First-principles data

formula; space group; method; remark; result
triclinic Cr11Rb8Cs2Te16; #1; r2SCAN; -; V/N 36 Å3/atom
NaCaN4; P4/mmm; PBEsol; -; "crystal density 2.46 g/cc; energy above the lowest-energy combination of other phases 143 meV atom⁻¹; density of states at the Fermi energy 0.57 per eV per atom"
orthorhombic AlNa3As2; #72; r2SCAN; -; theoretical Eg 1.5 eV
Zr6N5; C2/m; r2SCAN; -; V/N 13 Å3/atom
tetragonal NbSiSe; #129; r2SCAN; -; "average interband ε2 from 800 to 2500 nm 10.1; mean absorption cross section per unit volume of a small sphere in water at wavelengths from 700 to 1350 nm 6.5 μm² per μm³; mean absorption cross section per unit volume of a small sphere in water at wavelengths from 400 to 700 nm 10.6 μm² per μm³"
orthorhombic tin(IV) pyrophosphate; #19; a calculation of effective masses (r2SCAN on HSE06's structure, without spin-orbit coupling); -; "magnitude of the exchange splitting of the conduction band edge 0.00 eV; CB to CB+1 separation ΔE at the CBM k-point 1.51 eV; minimum energy spacing between the highest and second-highest valence bands near the band edge 0.00 eV; lowest hole effective mass in any crystal direction 3.93 m₀; mh* along the heaviest direction 7.94 m₀; energy separation between the VBM and the opposite-spin valence band edge 0.00 eV"
tetragonal GaIrGe; #99; r2SCAN; -; energy above the lowest-energy combination of other phases 180 meV atom⁻¹
wurtzite beryllium telluride; -; PBEsol, with HSE06's band energies; -; "μ(m*_DOS/m0)^(3/2) for holes 180 cm²/Vs; hole mobility perpendicular to the c axis in a tetragonal, trigonal or hexagonal crystal 950 cm²/Vs"
orthorhombic Nb3TaSc4O16; #25; r2SCAN; without LO-TO splitting; maximum zone-center phonon frequency (no LO-TO splitting) 830 1/cm
rhombohedral Bi17As2; #146; r2SCAN+rVV10; -; V/N 34 Å3/atom
monoclinic Sn2Be2AsP3; #5; strained cells' stresses (r2SCAN); -; longitudinal elastic modulus (AMSET input) 146 GPa
Ir3Si2; P-3m1; r2SCAN; -; net magnetic moment μ 0.0 Bohr magnetons per atom